Calculated properties

intermetallic Y2MgPd [P4/mmm]; r²SCAN; average Bader charge of Y: 1.37 e; average Bader charge of Mg: -0.57 e; average Bader charge of Pd: -2.17 e